MACE-MPA-0 (machine-learned potential) predicts that IrWO5 in Amm2 (-0.8% biaxial strain in the (001) plane) has an E_strain of 2.555 meV per atom and an average in-plane stress (tensile positive) of -3.805 GPa.